Ta3WO8 in C2/m, no. 12 | DFT-PBE | E_f -2.43 eV/atom
YGa2N3 in P3m1, no. 156, V(Ga)× (site 1 of 2), 24-site supercell, all Δμ = 0 relative to the elemental phases | DFT-r2SCAN | E_f 6.72 eV